Task: estimate the HSE06 result for hydrogen interstitial (H_i) in a-In-Ga-Zn-O with In:Ga:Zn = 2:3:1 (independent structural model 8 with 174 atoms) (remark: a learned potential made the glass; not checked against measurements; the RPA puts such levels lower in energy).
Answer: energy below the CB edge at which the formation energies of the most stable +1 site and the most stable -1 site cross (hydride only for charge -1) -0.76 eV and (+1/-1) charge transition level below the conduction band minimum, between the most stable site of each charge state -0.45 eV

Task: estimate the optB86b-vdW on r2SCAN geometries result for a Mo atom occupying a Nb lattice site (Mo_Nb) in trigonal diniobium nitride [P-31m, no. 162] (chemical-potential range limited by precipitation of the pure elements or by vacancies forming spontaneously, without other compounds as competing phases) (remark: not checked against measurements).
Answer: defect formation energy of dissolved Mo, Nb-rich chemical potentials, bulk Mo reference 0.99 eV and defect formation energy of dissolved Mo, N-rich chemical potentials, bulk Mo reference -0.59 eV

Q: What does HSE06 give for a Ti atom occupying an Al lattice site (Ti_Al) in monoclinic Al3N4Y [Cm, no. 8] (chemically ordered alloy, 2a site, 4 N neighbors, mean bond length 1.95 Å) (remark: a further charge may be stable; this method missed its lab check)?
A: The most positive stable charge is 1 e and the minimum stable charge state is 0.00 e.

Task: estimate the r2SCAN+rVV10 result for atomic oxygen adsorbate on unpassivated NiO(100) (at an adsorbate coverage of 0.73 per square nanometre) (remark: no Hubbard U).
Answer: net Bader charge of the adsorbate -0.52 e, adsorbate-induced shift of the vacuum level 0.38 eV and unsigned net spin moment of the adsorbate by Hirshfeld population analysis 1.26 μB

Q: What does a collision-limit estimate on PBE0-D3(BJ) with Lindemann falloff give for the gas-phase reaction Mo(PhMe)2 → Mo(cyclo[C(CH2)CHCHCHCHCH])(PhMe) + H (remark: not checked against measurements)?
A: The log₁₀ kub (s⁻¹), upper bound at T = 300 °C and p(N2) = 100 Pa is -14.6.

Q: What does PBEsol give for the band of the O-H stretch of OH bonded to Hf (one mode per cell) at the reacting site before the step O-H* + SiMe2(NMe2)2 → O-SiMe2(NMe2)* + HNMe2 on hydroxylated monoclinic HfO2(-111) with terminal and bridging OH densities of 2.3 and 2.3 nm⁻² respectively (slab model with a cell area of 1.3 nm²) (remark: such values missed their lab check in r2SCAN+rVV10)?
A: The harmonic vibrational wavenumber ν̃ is 3704 cm^-1.

Q: What does ωB97M-V//ωB97X-D3(BJ) give for MoO2F2⁺ → MoOF2⁺ + O (gas phase) (remark: not checked against measurements)?
A: The ΔE of dissociation at 0 K is 3.58 eV.

Q: What does optB88-vdW//r2SCAN+rVV10 give for the reaction O-H* + MoCl5 → O-MoCl4* + HCl on a-Si2N2O surface with 1.7 NH2 nm⁻², 3.4 OH nm⁻² and 3.4 NH nm⁻² (1.18 nm² periodic slab model) (remark: r2SCAN+rVV10 missed its lab check on barriers; its edge-sharing tetrahedra may be unusually reactive; one patch of a glass that a learned potential made; the products lie above the transition state; the saddle may be that of another motion; the slab has a lower form)?
A: The ΔETS (vs. separated reactants) is -0.94 eV and the highest barrier measured from an on-path minimum is 1.12 eV.

Q: What does HSE06 on r2SCAN+rVV10 geometries give for a free-standing (100) slab of polar orthorhombic (Pca21) Hf0.5Zr0.5O2 with 6 cation layers (P ∥ c, alternating Hf/Zr planes, unpassivated) (remark: this method missed its lab check; the k-mesh can miss a band edge)?
A: The depth of the bulk valence band maximum below the vacuum level of the positive polar face is 8.53 eV and the bulk-based ionization potential (IP) of the negative polar face is 8.73 eV.

Q: What does CCSD(T)//ωB97X-D3(BJ) give for the gas-phase dissociative electron attachment e⁻ + GeF(OH)3 → GeF(OH)2⁻ + OH (remark: not checked against measurements)?
A: The minimum energy thermochemically required for the reaction at 0 K is 1.69 eV.

Q: What does ωB97M-V/SMD//B3LYP-D4 give for the aqueous cleavage of the Si-O bond of Si(OH)2-O in the ring Si(OH)2O(SiH2O) (a cluster model of strained SiO2) by water (helped by H3PO4) (3 added explicit waters, c(etchant) = 1 mol/L, along the associative path) (remark: this method missed its lab check)?
A: The electronic part (gas phase) of the Gibbs activation barrier at 25 °C is -103.1 kJ/mol, the ΔΔG‡_solv (continuum model, 25 °C) is 64.9 kJ/mol, the zero-point energy contribution to the Gibbs free energy of activation at 25 °C is 12.8 kJ/mol, the thermal enthalpy part of the Gibbs energy barrier at 25 °C is -3.3 kJ/mol and the entropy correction (-TΔS) to the Gibbs activation energy at 25 °C is 61.2 kJ/mol.

Task: estimate the a collision-limit estimate on ωB97M(2)//PBE0-D3(BJ) result for the gas-phase reaction Ta(iBu)F4 → TaF4 + iBu (remark: not checked against measurements).
Answer: log10(k∞,max/s⁻¹) at 200 °C -12.1, log10(k∞,max/s⁻¹) at 300 °C -6.5 and log10(k∞,max/s⁻¹) at 400 °C -2.6

Task: estimate the HISS result for an O vacancy near the interfaces of HfO2 over SiO2 on Si(001) (in HfO2 (amorphous), distance 2.7 Å to the first SiO2–HfO2 boundary, interface 2, site with 3-fold hafnium coordination) (remark: one site in one model; shallow levels aren't counted; a lower structure may be missing).
Answer: equilibrium trap charge state with EF at Ev of Si 2 e and stable defect charge at the n-type limit of the Si gap (EF = E_CBM) 0.00 e

Task: estimate the optB88-vdW//rev-vdW-DF2 result for Al/Rh-terminated RhAl(110) with adsorbed Al(CH3)3F (remark: the same calculation in rev-vdW-DF2 missed its lab check; some starts fell apart, so it may be short-lived).
Answer: formation energy relative to Al(s), CH4(g), HF(g) and H2(g) -0.74 eV

Q: What does r2SCAN molecular dynamics give for the recoil ejection of Cl from the surface of Si(100)-(2×1) surface with one OH and one H per dimer (all OH on one side of the dimer row) after substitution of Cl for OH at 2.5 sites/nm² (single trajectory, Cl bonded to 1 surface Si atom and 0.16 Å lower than the highest atom, given 5.048 eV of kinetic energy along the outward normal, 1.18 nm² supercell, T = 0 K)?
A: The increase in potential energy at t = 10.3 fs is 0.92 eV, the increase in potential energy at t = 22.3 fs is 2.07 eV, the increase in potential energy at t = 35.8 fs is 2.98 eV, the increase in potential energy at t = 55.3 fs is 3.78 eV and the increase in potential energy at t = 77.8 fs is 4.08 eV.

Q: What does LAK on r2SCAN geometries give for an O atom (bonded to 3 Ga; 2.57 Å from the defect) at an O vacancy holding two H (charge 0; as two H on metals; the missing O was bonded to 3 Ga; nearest metals Ga at 1.6 Å, Ga at 2.1 Å, Ga at 2.8 Å, Ga at 2.9 Å and Zn at 3.3 Å) in melt-quenched amorphous InGaZnO4 (quench rate 3 K/ps) (remark: such values missed their lab check; a learned potential made the glass; includes a lasting rearrangement of the glass)?
A: The ¹⁷O QCC (C_Q) is 4.96 MHz.

Task: estimate the ωB97M-V/SMD//B3LYP-D4 result for the aqueous cleavage of the Si-O bond of SiF3-OPO(OH)2 (a cluster model of phosphosilicate glass) by water (helped by H3PO4) (3 added explicit waters, c(etchant) = 1 mol/L, along the associative path) (remark: this method missed its lab check).
Answer: relative electronic energy of the pre-reactive complex (separated reactants set to zero) -68.1 kJ/mol, electronic energy change from the separated reactants to the first transition state (forming the Si-O bond) -69.0 kJ/mol, electronic energy of intermediate 1 (adduct) referenced to the infinitely separated reactants -95.7 kJ/mol, relative electronic energy of TS2 (H transfer, separated reactants as zero) -69.6 kJ/mol, electronic energy change on forming the second intermediate (an adduct) from the isolated reactants -101.5 kJ/mol and electronic energy of the third saddle point (Si-O breaking) relative to the separated-reactant limit -81.0 kJ/mol

Q: What does rev-vdW-DF2//r2SCAN+rVV10 give for the reaction Mo(CO)6* → Mo(CO)6(g) at the added Mo atom (originally bonded to 4 Mo) on Mo(110) with a single adatom (in-plane supercell area: 1.75 nm2) (remark: not checked against measurements; a state may be metastable)?
A: The desorption energy (E_des) of the etch product is 4.87 eV.

Task: estimate the r²SCAN result for Si diffusing by the vacancy mechanism in hexagonal titanium diboride [P6/mmm, no. 191] (on the Ti sublattice, in a pair with one Ti vacancy).
Answer: net Bader charge of the Si atom in the transition state 1.08 e, μ(Si) at the transition state 0.06 μB, defect relaxation volume in the saddle-point configuration 4.7 Å3, minimum Si-B distance at the transition state 2.13 angstrom and minimum Si-Ti distance at the transition state 2.42 angstrom

Task: estimate the r2SCAN ΔSCF on HSE06+D3(BJ) geometries result for an Al atom (bonded to 4 O at 1.70 to 1.86 Å; 1.6 Å into the amorphous Al2O3 from the interface) in a stack of non-crystalline Al2O3 on (001)-oriented SnO (remark: atoms' shifts narrowly missed their lab check; one small model of the interface; the frozen core made Al's shifts 12% off in test molecules).
Answer: core-level shift (CLS) of Al 2p from its mean binding energy at interior sites of the amorphous Al2O3 -0.24 eV

Task: estimate the r2SCAN+rVV10 result for NH2/NH-bearing a-Si3N4 + 3.4 HCl(ads)/nm² in a rearranged geometry (in-plane supercell area: 1.16 nm2) (remark: a rebuilt layer, which a real surface needn't reach; one patch of a glass that a learned potential made).
Answer: Bader charge state (average net charge) of newly added Cl attached to 1 Si -0.80 e and average Cl–Si distance for added Cl with 1 bonded Si neighbours 2.083 angstrom

Q: What does RPBE give for orthorhombic nickel monosilicide [Pnma, no. 62] (MnP structure with b < a < c, sheared on the (010) plane in the [100] direction, remaining stresses relaxed to zero) (remark: not checked against measurements; not well converged with the k-mesh, so an early peak may not be real)?
A: The engineering shear strain γ at the ideal shear strength is 15.9 %.

Q: What does ωB97M-V/SMD//B3LYP-D4 give for the intermediate in the aqueous cleavage of the Si-O bond of Si(OH)3-OGa(OH)2(H2O) (a cluster model of a silicate of Ga) by F⁻ (3 further explicit waters, etchant at 1 mol/L, associative path; at this point: adduct)?
A: The Wiberg bond index (WBI) for the Si-O bond to the departing group is 0.46, the central Si atomic charge (IAO) is 1.92 e, the IAO partial charge of the leaving oxygen atom is -0.84 e and the Si-F Wiberg bond order (new bond) is 0.49.

Q: What does optB88-vdW//rev-vdW-DF2 give for the reaction Sc(CH3C(CH2)CH3)I2* → ScI2* + CH3C(CH2)CH3* on Al/Sc-terminated Al3Sc(111) (remark: the same calculation in rev-vdW-DF2 missed its lab check)?
A: The activation energy (Ea) relative to the adsorbed reactant state is 0.76 eV.